Simulation summary

formula, case, theory, remark, "ΔE_seg, 9th-to-3rd-layer inter-row site, negative = favorable [eV]"
"hydrogen-covered Si(001) (2×1 reconstruction, lateral strain −3.0%)", "neutral S atom on Si's site, lateral cell size 2.22 nm²", r2SCAN+rVV10, this method missed its lab check; a carrier lies partly on the slab's underside; includes a rearrangement of the surface; other bonds change too; the dopant has lost some of that site's bonds, -0.06